DFT results

At the r²SCAN level, La2Pd3Si3 [#59] shows a calculated band gap of 0.00 eV.
At the HSE level, Li4BeF6 [Cc] shows a calculated band gap of 10.30 eV.
At the HSE level, LiLaIn2Cl6 [#12] shows a calculated band gap of 3.77 eV.
At the HSE level, Li3Ca2NpS6 [#12] shows a calculated band gap of 2.06 eV.
At the HSE level, Na6CoF8 [#225] shows a calculated band gap of 5.13 eV.
At the HSE level, CaAg6F8 [#148] shows a calculated band gap of 2.47 eV.
According to HSE, Mn15SnO24 [#148] has a calculated band gap of 0.13 eV.
At the HSE level, NASICON-type AgSn2(PO4)3 shows a calculated band gap of 4.41 eV.
At the HSE level, Sr2LaPaAs4 [#10] shows a calculated band gap of 0.67 eV.
According to HSE, Li2RaGeS4 [#121] has a calculated band gap of 3.36 eV.
At the HSE level, C16H20Br4CdN6O8 [P-1] shows a calculated band gap of 4.83 eV.
At the r²SCAN level, Mg3SeO6 [#148] shows a calculated band gap of 3.35 eV.